Simulation summary

Calculations on the (001) surface of BaPdGe (P213) (10.1 Å film) with DFT-r2SCAN yield a work function φ of 2.99 eV. With OFR2, we obtain for a (110)-oriented surface of tetragonal Mg₅Rh₄Pt (P4/mmm) (8.7 Å thin film) a work function φ of 4.29 eV. With DFT (LDA), we obtain for a (110)-oriented slab of Ni₃InAl₂ (thickness ≈ 8 Å, indices referred to the ordered cell) a work function φ of 4.85 eV. Calculations on a (001)-oriented slab of BaMg₂Au (thickness ≈ 13 Å, indices referred to the ordered cell, Li substituted for the outermost Mg) with DFT-HSE06 yield a work function φ of 2.78 eV.